Computed values

orthorhombic Fe$_{3}$Ni$_{2}$Pd [Cmmm]; r2SCAN; magnitude of e²qQ/h at the Pd site: 6.48 MHz; position of the highest-frequency peak in the palladium NQR spectrum: 1.81 MHz
NpZrS4 [C2/m]; r2SCAN+rVV10 shifted to the HSE06 gap; refractive index in the long-wavelength limit: 2.60; high-frequency dielectric constant: 6.75; index of refraction at 589 nm: 2.84; static electronic birefringence: 0.385; double refraction for 589 nm light: 0.493; direct absorption edge (α = 1 μm⁻¹): 2.48 eV
Sr3La2PuN6 [C2/m]; r2SCAN shifted to the HSE06 gap; computed absorption onset relative to the band gap: 0.32 eV; direct absorption edge (α = 10 μm⁻¹): 1.68 eV; α$_{direct}$ at λ = 589 nm: 6.7 per μm; theoretical maximum power conversion efficiency of a 0.5 μm thick solar cell from direct absorption: 23.1 %
La2CuN2F2 [I4/mmm]; r2SCAN; absorption cross section per particle volume (C$_{abs}$/V) for a small sphere immersed in water, 400 to 700 nm: 12 μm²/μm³; absorption cross section per particle volume (C$_{abs}$/V) for a small sphere immersed in water, 700 to 1350 nm: 20 μm²/μm³
hexagonal HoAgPb [P6$_{3}$mc]; r2SCAN; formation energy from the elements: -0.50 eV per atom
tetragonal Ca$_{2}$Ni$_{3}$IrGe$_{4}$ [P$\bar{4}$m2]; r2SCAN; N(E$_{F}$): 0.38 per eV per atom
trigonal HfTi$_{3}$C$_{2}$As$_{2}$ [P3m1]; r2SCAN; unscreened free-carrier plasma energy ħω_p: 3.96 eV; minimum unscreened ħω_p over polarizations: 3.52 eV; lowest plasmon excitation energy: 20.54 eV; absorptance averaged over the solar spectrum in the opaque limit: 50 %; VLT (10 nm film): 27 %; width of the hyperbolic region: 0.00 eV
tetragonal La$_{2}$Ir$_{4}$ZnSi$_{3}$ [P$\bar{4}$m2]; r2SCAN; Drude plasma frequency: 3.65 eV; RMS Fermi velocity: 3.80 ×10⁵ m/s; λ × ρ$_{0}$: 15.5 ×10⁻¹⁶ Ω m²; minimum plasma frequency: 2.87 eV; maximum plasma energy ħω_p: 3.99 eV; ρ × λ (best axis): 13.6 ×10⁻¹⁶ Ω m²
monoclinic Li$_{2}$CaNpTe$_{4}$ [P2/m]; r2SCAN+rVV10; magnetic moment per atom: 0.00 μB/atom
orthorhombic SrLaAuSe$_{2}$S [Cmcm]; r2SCAN+rVV10; formation energy from the elements: -1.78 eV per atom
rhombohedral CrSnTe$_{3}$ [R$\bar{3}$]; r2SCAN+rVV10; DOS at the Fermi level (SOC included): 0.46 per eV per atom
monoclinic Rb$_{3}$Nd$_{2}$TbS$_{6}$ [C2/m]; r2SCAN+rVV10; effective electron mass in the b direction: 0.50 mₑ; electron effective mass along [100]: 0.51 mₑ; m$_{e}$* (⊥ ab): 0.70 mₑ
orthorhombic Sr$_{2}$YFe$_{2}$AlO$_{7}$ [Ima2]; r2SCAN+U; electric field gradient (EFG) V$_{zz}$ at strontium nuclei: -3.82 ×10²¹ V/m²; (V$_{xx}$ − V$_{yy}$)/V$_{zz}$ at the Sr site: 0.47; magnitude of e²qQ/h at the Sr site: 28.2 MHz; position of the highest-frequency peak in the strontium NQR spectrum: 4.62 MHz; electric field gradient (EFG) V$_{zz}$ at yttrium nuclei: -6.10 ×10²¹ V/m²; (V$_{xx}$ − V$_{yy}$)/V$_{zz}$ at the Y site: 0.18
hexagonal SrNi$_{4}$B [P6/mmm]; r2SCAN; average Bader volume per Sr atom: 15.8 Å^3; average Bader volume per Ni atom: 13.4 Å^3; average Bader volume per B atom: 8.0 Å^3
triclinic Ca$_{3}$(BO$_{3}$)$_{2}$ [P$\bar{1}$]; r2SCAN; computed energy band gap: 4.71 eV
monoclinic La$_{4}$IrGe [P2$_{1}$/m]; r2SCAN; number of 4s electrons per germanium atom in filled states: 1.4; occupied Ge 4s band centre relative to E$_{F}$: -7.90 eV; number of 4p electrons per germanium atom in filled states: 3.0; occupied Ge 4p band centre relative to E$_{F}$: -1.71 eV
hexagonal SrAg$_{2}$Ga [P6$_{3}$/mmc]; r2SCAN; volume per atom: 24.3 Å3/atom
trigonal Zr$_{2}$PI$_{2}$ [P$\bar{3}$m1]; r2SCAN+rVV10; computed band gap with SOC: 0.00 eV
Tl3Ba2UTe6 [C2/m]; r2SCAN+rVV10 shifted to the HSE06 gap; refractive index in the long-wavelength limit: 3.07; high-frequency dielectric constant: 9.45; index of refraction at 589 nm: 3.05; static electronic birefringence: 0.163; double refraction for 589 nm light: 0.189; direct absorption edge (α = 1 μm⁻¹): 1.09 eV
hexagonal Ca$_{3}$PdIn$_{3}$Sn$_{2}$ [P$\bar{6}$2m]; r2SCAN; λ at the reflectance dip: 430 nm; dip reflectivity R$_{dip}$: 48 %
hexagonal Pd$_{5}$Sb$_{2}$ [P6$_{3}$cm]; r2SCAN; absorption cross section per particle volume (C$_{abs}$/V) for a small sphere immersed in water, 400 to 700 nm: 21 μm²/μm³; absorption cross section per particle volume (C$_{abs}$/V) for a small sphere immersed in water, 700 to 1350 nm: 4.9 μm²/μm³
C2H8NCl [P21/m]; r2SCAN+rVV10; average Bader volume per C atom: 8.8 Å^3; average Bader volume per H atom: 4.9 Å^3; average Bader volume per N atom: 12.6 Å^3; average Bader volume per Cl atom: 33.5 Å^3
monoclinic Cs$_{3}$PuCl$_{7}$ [Cm]; r2SCAN+rVV10 shifted to the HSE06 gap; refractive index in the long-wavelength limit: 1.71; high-frequency dielectric constant: 2.92; index of refraction at 589 nm: 1.76; static electronic birefringence: 0.041; double refraction for 589 nm light: 0.060; direct absorption edge (α = 1 μm⁻¹): 2.30 eV
orthorhombic CdC$_{2}$H$_{3}$PO$_{3}$·H$_{2}$O [Pmn2$_{1}$]; r2SCAN+rVV10; valence-band density-of-states effective mass: 3.3 mₑ; effective valence band density of states (300 K): 1.5e+20 cm^-3; energy offset between the first and second valence bands: 0.10 eV